First-principles data

According to HSE06 ΔSCF on r2SCAN+rVV10 geometries, a surface Zn atom (bonded to 2 O and 2 F, and to O of the adsorbate; 2.6 Å below the adsorbate-free surface's top heavy atom) beside reacted hexafluoroacetylacetone (enol) (split into C5HF6O2 (on Zn) and H (on O)) on wurtzite ZnO(10-10) face after fluorination to 11.9 F atoms per nm² (coverage 0.75 per nm²) (remark: its lab check passed, but had no case like this; the surface is metastable, as it has a lower form; its calibration, in a metal, may not carry over; other products may be lower) has a Zn 2p3/2 binding energy (referenced to the vacuum level of the adsorbate-free surface, calibrated to one measured line) of 1028.93 eV.
According to r2SCAN+rVV10, m-phase HfO2 (P21/c) containing scandium at 12.5% and tungsten at 6.25% of all cations (stress-free, one quasi-random Hf26Sc4W2O64 cell) has an average QTAIM atomic charge of Sc of 2.13 e, an average QTAIM atomic charge of Hf of 2.72 e, an average QTAIM atomic charge of W of 3.13 e and an average QTAIM atomic charge of O of -1.34 e.
According to r²SCAN, a free-standing 0.71 nm thick (111) film of Ag (Fm-3m) (3 atomic layers, with 6.9 Cl atoms/nm² adsorbed in an ordered layer on the top face, 300 K, current along [10-1]) (remark: not checked against measurements; the adsorbed atoms are so close that they probably repel and overlap) has a Sharvin conductance per unit width with E_F shifted by -0.2 eV of 6.06 G₀/nm, a Sharvin conductance per unit width with E_F shifted by -0.1 eV of 6.11 G₀/nm, a Sharvin conductance per unit width with E_F shifted by +0.1 eV of 5.40 G₀/nm and a Sharvin conductance per unit width with E_F shifted by +0.2 eV of 5.49 G₀/nm.
According to HSE, interstitial H near the interface of Al2O3 on Al0.25Ga0.75N(0001) (4.6 Å into the amorphous Al2O3 from interface 2, the N face, (000-1), of Al0.25Ga0.75N against Al2O3, bonded to 1 O at charge +1, bonded to 2 Al at charge -1) (remark: one site in one model; shallow levels aren't counted; its depth differs with its charge) has a preferred charge state in the p-type limit (Fermi level at the Al0.25Ga0.75N VBM) of 1 e and a favored charge state under n-type-limit conditions, E_F = E_C of Al0.25Ga0.75N of -1 e.
According to HSE, the Si_2Ge≡Ge• dangling bond with added F, near the SiO2/relaxed Si0.5Ge0.5(001) interface (0.5 Å into the Si0.5Ge0.5 from interface 2) (remark: one site in one model; the site was built around H, so may be tight; a lower structure may be missing; not checked against measurements) has a passivation reaction energy E_r (products minus reactants) using F2 molecules as the reference, with the Fermi level halfway between the Si0.5Ge0.5 band edges of -3.70 eV and a ΔE_r of passivation by HF releasing 1/2 H2 (ΔE_r < 0 exothermic), E_F = midgap of Si0.5Ge0.5 of -0.79 eV.
According to HISS + one-dimensional multiphonon theory with HSE06 coupling, C_As–V_Ga in cubic GaAs (net spin 0 μB at charge 0 and 1 μB at charge -1, in a metastable form at charge -1) (remark: the same atoms are lower as another defect; the pair isn't bound at some charges; such values missed their lab check badly, and real capture can be far faster) has a direct non-radiative multiphonon capture cross-section for electrons at 300 K, defect initially in charge state 0 of 4e-15 cm².
At the r2SCAN molecular dynamics level, the recoil ejection of O from the surface of pristine rutile TiO2(110) (kick along the outward normal to the O atom, which has 3 O-Ti bonds to the surface and lies 1.11 Å below the highest atom, 1.15 nm² cell at 0 K) (remark: not checked against measurements; from the kinematics of one elastic head-on hit from behind, so not a sputtering threshold) shows a minimum He ion energy needed to transfer the threshold recoil energy of 16.5 eV, a minimum Ne ion energy needed to transfer the threshold recoil energy of 10.7 eV, a minimum Ar ion energy needed to transfer the threshold recoil energy of 13.0 eV, a minimum Kr ion energy needed to transfer the threshold recoil energy of 19.7 eV, a minimum Xe ion energy needed to transfer the threshold recoil energy of 27.3 eV and an electron beam energy at the knock-on threshold of 72.1 keV.
According to harmonic transition-state theory on optB88-vdW//rev-vdW-DF2, the reaction CN* → C* + N* on Ir(111) precovered with 5.8 N per nm² (1.03 nm² cell) (remark: the same calculation in rev-vdW-DF2 missed its lab check on clean surfaces' barriers; the barrier may be too high, as the path starts above the reactants' lowest state) has a log10(k_f/s⁻¹) at 200 °C of -18.0, a log10(k_f/s⁻¹) at 300 °C of -12.8, a log10(k_f/s⁻¹) at 400 °C of -9.1 and a log10 of the reverse reaction rate per site in s⁻¹ at unit coverages and 300 °C of 0.3.
According to r2SCAN+rVV10, individual Y atom on a free-standing 1H-MoSe2 monolayer in which O occupies one Se site of the upper Se plane (where it lands from below) has a Q_B(Y) of 1.31 e, a Hirshfeld magnetic moment of Y of 0.99 Bohr magnetons, a total magnetic moment of 3 Bohr magnetons, a shortest Y-Se distance of 2.67 Å and a shortest Y-Mo distance of 3.45 Å.
At the GGA-PBEsol level, Co at the coincidence interface of Rh(111) with TiN(001) (one solute atom per 1.00 nm², matched at 16:11 surface cells, rotated by 4.3°, TiN strained by 2.4% and -0.8%) (remark: the same calculation in r2SCAN missed its lab check; an idealized interface, with no sites tried inside the TiN) shows a Rice-Wang change in work of separation per solute atom, solute on the Rh fracture surface (negative if embrittling) of 0.01 eV.
At the ωB97M-V/SMD//B3LYP-D4 level, the second transition state in the aqueous cleavage of the Ge-Ge bond of GeH(GeH3)2-GeH3 (a cluster model of germanium) by water (helped by H3PO4) (3 further explicit waters, etchant at 1 mol/L, direct path with no adduct; at this point: H transfer) shows an IAO partial charge of the central Ge of 0.52 e and an IAO atomic charge on the departing Ge atom of -0.15 e.
At the r²SCAN level, a Ga atom (bonded to 4 O; 3.21 Å from the defect) at an O vacancy (charge 0; the missing O was bonded to 3 In; nearest metals In at 1.9 Å, In at 2.0 Å, In at 2.6 Å, Ga at 2.7 Å and Ga at 3.2 Å) in amorphous phase of In-Ga-Zn-O with 2:1:3 cation stoichiometry (remark: not checked against measurements; a learned potential made the glass; with the core hole its sign may differ) shows an initial-state gallium 1s core-electron binding energy minus its mean value in the film without defects of 0.27 eV and an initial-state chemical shift of the Ga 1s XPS binding energy from the same atom's defect-free value of 0.10 eV.
According to r²SCAN, W_i in monoclinic HfO2 (net spin 0 μB at charge +2 and 1 μB at charge +1) has a mass-weighted structural difference ΔQ = (Σ m_i ΔR_i²)^½ between charge states +2 and +1 of 6.29 amu^½ Å and a maximum ionic displacement between the +2 and +1 charge states of 0.35 Å.
At the r2SCAN on HSE06 geometries level, Fe_Ga–Ge_Ga in wurtzite GaN (P63mc, No. 186) (charge 0, spin 2, about C1 symmetry, nucleus: Ga with 4 N at 1.94 to 1.95 Å, 3.22 Å from the atom with the most spin) (remark: the sign means little, as η is near 1) shows a ⁶⁹Ga quadrupole coupling constant of -5.27 MHz.
According to PBEsol on HSE06 geometries, C_O–Fe_Ga in beta-Ga2O3 (C2/m, No. 12) (charge +3, spin 2, on the Ga site with 6 O at a mean 2.00 Å and the O site with 3 Ga at a mean 1.87 Å, about Cs symmetry, nucleus: Ga with 5 O at 1.88 to 2.03 Å, 3.52 Å from the atom with the most spin, mean of 2 alike) has a ⁶⁹Ga quadrupole coupling constant of 20.7 MHz and a Voronoi atomic spin population ρ of 0.006 electrons.
At the HSE level, wurtzite GaN with Mg on 12.5% of the cation sites and W on 4.17% of the cation sites (stress-free, one quasi-random Ga40Mg6W2N48 cell) (remark: not checked against measurements) shows an open-circuit longitudinal sound velocity along the c axis of 7.50 km/s.
According to RPBE, a single Ti adatom on W(110) under 1.5% of biaxial tension (remark: not checked against measurements) has a ΔE_hop, easy direction of 0.485 eV.
According to GGA-PBEsol, the band of the rock of CH3 bonded to Si (mixed with the antisymmetric Si-C stretch of CH3 bonded to Si; the 3rd highest in wavenumber of 3 such; 2 modes per cell) at the reacting site after the step SiMe3(NMe2) → SiMe3* + NMe2* on InAs(110) (bare) (1.6 nm² cell) (remark: not checked against measurements; the product may have lower forms) has a per-cell infrared absorption intensity for light polarized normal to the surface of 0.1 km/mol.
At the B2GP-PLYP-D3(BJ)//ωB97X-D3(BJ) level, the gas-phase dissociative ionization e⁻ + LaH(NEtMe)2 → La(NEtMe)2 + H⁺ + 2 e⁻ (remark: not checked against measurements) shows a reaction threshold energy from thermochemistry at 0 K of 16.41 eV.
At the PBEsol ΔSCF on r2SCAN+rVV10 geometries level, a surface Ta atom (bonded to 5 N, and to Cl of the adsorbate; 0.6 Å below the adsorbate-free surface's top heavy atom) beside the adsorbed product of the step MoO2Cl2 → MoO2Cl* + Cl* on TaN(100) (cubic, clean, distorted) (coverage 0.65 per nm²) (remark: its lab check passed, but had no case like this; the thin slab distorts; the surface is metastable, as it has a lower form; the program warned about the relaxation's electronic state; the slab is probably too thin, so it may be 0.4 eV off; the product may have lower forms) shows a Ta 4f7/2 core-level shift with respect to the substrate line of 0.07 eV.
According to r2SCAN molecular dynamics, one impact of a neutral 25 eV Ar atom on free monolayer of h-BN (incident along the normal, aimed at a point 0.1 Å from the highest B atom, on a line that passes 0.10 Å from B at the top and 1.38 Å from N at the top, slab at 0 K, depths below the host's highest atom, negative above it) (remark: one trajectory, not a mean) has a projectile nearest-neighbour distance after 72.9 fs of 3.22 Å and a projectile nearest-neighbour distance after 107.4 fs of 2.84 Å.
According to PBEsol on HSE06 geometries, Hf_Al–Hf_Al in θ-Al2O3 (C2/m, No. 12) (charge +1, spin 1/2, on the Al site with 6 O at a mean 1.93 Å and the Al site with 6 O at a mean 1.93 Å, about Cs symmetry, nucleus: Al with 4 O at 1.74 to 1.78 Å, 3.25 Å from the atom with the most spin, mean of 2 alike) has a ²⁷Al quadrupolar coupling constant of 4.86 MHz and a Voronoi atomic spin population ρ of 0.003 electrons.
At the HISS level, oxygen interstitial near the interface between monoclinic HfO2(001) and amorphous SiO2 (6.3 Å into the monoclinic HfO2 from interface 1, bonded to 3 Hf + 1 O at charge +2, bonded to 3 Hf at charge -2) (remark: one site in one model; a metastable level in HSE06; the defect moves or rebonds away from this site; its depth differs with its charge; the same calculation in HSE06 missed its lab check) shows a height of the -1/-2 charge-state transition level above the valence band maximum of monoclinic HfO2 of 2.46 eV.
At the r²SCAN level, a Ga atom (bonded to 4 O; 3.09 Å from the defect) at an O vacancy (charge +2; the missing O was bonded to 3 In; nearest metals In at 2.5 Å, In at 2.6 Å, In at 2.9 Å, Ga at 3.1 Å and In at 3.2 Å) in amorphous In-Ga oxide (In:Ga = 3:1) (remark: not checked against measurements; a learned potential made the glass; includes a lasting rearrangement of the glass; without the cell's charged background, about 0.2 eV higher per unit of positive charge; with the core hole its sign may differ) shows an initial-state gallium 1s core-electron binding energy minus its mean value in the film without defects of 0.07 eV and an initial-state chemical shift of the Ga 1s XPS binding energy from the same atom's defect-free value of 0.15 eV.
At the PBE0-D3(BJ)//ωB97X-D3(BJ) level, the gas-phase reaction Ga(CH3)2(NH2) + NH3 → Ga(CH3)(NH2)2 + CH4 shows a H(products) − H(reactants) at 298 K of -47.8 kJ/mol.
At the r²SCAN level, an extra Rh atom in amorphous Nb2O5 (charge +1, mean over cells' lowest sites) (remark: a learned potential made the glass) shows a Q_B(Rh) of 0.76 e and a total magnetic moment of 0.0 Bohr magnetons.
According to PBEsol on rescaled r2SCAN geometries, a free-standing 2.9 nm thick (100) film of TaC (Fm-3m) (13 atomic layers) (remark: not checked against measurements) has an excess energy with respect to bulk at 0 K of 0.086 eV per atom and an effective surface energy γ_eff at 0 K (excess energy per nominal area) of 1.81 J m-2.
At the HSE level, Ca_Zr–N_O in m-ZrO2 (charge +2, spin 1/2, on the O site with 3 Zr at a mean 2.09 Å, about C1 symmetry, nucleus: Zr with 7 O at 2.04 to 2.49 Å, 3.41 Å from the atom with the most spin) (remark: the isotropic part is numerically unsure by about 3 MHz; the isotropic part lacks core polarization) shows a ⁹¹Zr Fermi contact term A_iso of -6.92 MHz.
According to r2SCAN-D4/SMD//B3LYP-D4, the Si(OSiH3)3-OSiH3 + OH⁻ + N(CH3)4⁺ reaction (aqueous, Si-O cleavage, SiO2 cluster model) (3 further explicit waters, etchant at 1 mol/L, its parts already together, associative path) (remark: this method missed its lab check) has an overall free-energy barrier ΔG‡ (25 °C, largest climb from the reactants or any earlier minimum) of 51.2 kJ/mol and a log10 of the Eyring rate constant per bond (s⁻¹) at 25 °C and 1 M preassociated etchant of 3.8.
According to harmonic transition-state theory on r2SCAN+rVV10//rev-vdW-DF2, the surface reaction cyclo[C(CH3)(SiH2)CHCHCHCH]* → (MeCp)* + SiH2* over Si-terminated ZrSi2(021), axis setting c < a < b (remark: the same calculation in rev-vdW-DF2 missed its lab check on barriers) has a log10(k_f/s⁻¹) at 200 °C of 5.5, a log10(k_f/s⁻¹) at 300 °C of 6.9, a log10(k_f/s⁻¹) at 400 °C of 8.0 and a log10 of the reverse reaction rate per site in s⁻¹ at unit coverages and 300 °C of 1.9.
According to r2SCAN with semicore states, an O atom (bonded to 3 Ga at 1.84 to 1.91 Å) in amorphous Ga-Zn oxide (Ga:Zn = 2:1) (defect-free, quenched sample 3) (remark: such values missed their lab check; a learned potential made the glass) has a ¹⁷O quadrupole coupling C_Q (eQV_zz/h) of 4.84 MHz.
At the HSE level, Ga on As's site near the interface of Al2O3 on cation-terminated In0.5Ga0.5As(001) (2.6 Å into the In0.5Ga0.5As from interface 1, the upper cation-terminated (001) face of In0.5Ga0.5As against Al2O3, at a site bonded to 2 Ga + 2 In) (remark: one site in one model; one charge is only metastable; includes a wider rearrangement of the stack; not converged with the cell's size; this method missed its lab check) shows a thermodynamic transition level ε(0/-2) relative to the valence band maximum of amorphous Al2O3 of 3.47 eV and a trap level (0/-2) below E_C of a-Al2O3 of 1.97 eV.